Computed values

Q: What does PBEsol give for the band of the symmetric N-C stretch of CH3 bonded to N (mixed with the N-N stretch of NH bonded to Hf and N; one mode per cell) at the reacting site after the step O-HfCl3* + Me2NNH2 → O-HfCl2(NHNMe2)* + HCl (earlier: HfCl4 binds at O-H and loses Cl as HCl) on α-cristobalite SiO2(101) with 4.9 single silanols per nm² (1.6 nm² cell) (remark: not checked against measurements; the product may have lower forms; rough, from few k-points)?
A: The infrared intensity (per cell, summed over both in-plane directions) is 140 km/mol.

Task: estimate the r2SCAN+rVV10 result for the band of the antisymmetric deformation of CH3 bonded to C (4 modes per cell) at the reacting site after the step ZnEt* → Zn* + Et* (earlier: ZnEt2 dissociates at its bond to Et) on adsorbate-free Ir(111) (1.0 nm² per periodic cell) (remark: not checked against measurements; noisy force constants; the product may have lower forms).
Answer: infrared intensity (per cell, field normal to the surface) 2.8 km/mol